First-principles data

At the PBEsol+SOC level, a two-dimensional structure of OsO2Cl2 in I4/mmm, no. 139 (1-layer) (remark: doubtful) shows an electronic density of states near the Fermi level (within about 0.2 eV) of 0.916 states/eV per atom and a highest spin moment of any atom of 0.037 μB.
At the HSE06 hybrid DFT level, the (10-10) SrNiCu2Ga4 surface in R-3m, no. 166 (film 4.7 angstroms in thickness) shows a work function φ of 3.7 eV.
According to GGA-PBEsol, the (11-20) surface of CsScMnBr6 in P312 (3.4 Å film) has a calculated band gap Eg of 1.9 eV.
According to GGA-PBEsol, RbAuSeS2 in C2/c, no. 15 has a calculated lowest direct bandgap of 1.470 eV.
At the GGA-PBEsol level, a neutral Zn-on-Mg antisite defect (site 1 of 3) in Mg7Zn in P-6m2, no. 187 (Zn-rich environment, 48 atoms per supercell) shows an E_f of 0.1 eV.
According to r2SCAN+rVV10, a neutral missing Au atom (site 1 of 3) in Ca2Au4AgAl3 in P-4m2, no. 115 (vs. pure elements, 30 atoms/cell) has an E_f of 1.2 eV.
At the GGA-PBEsol level, Ba incorporated on the Rb sublattice in vacancy-ordered double perovskite rubidium hexachlorostannate(IV) (1 of 8 replaced) shows a ΔE_sub of -1.6 eV.
At the GGA-PBEsol level, VRu8 in I4/mmm, no. 139 shows an atomic volume of 13 Å³/atom.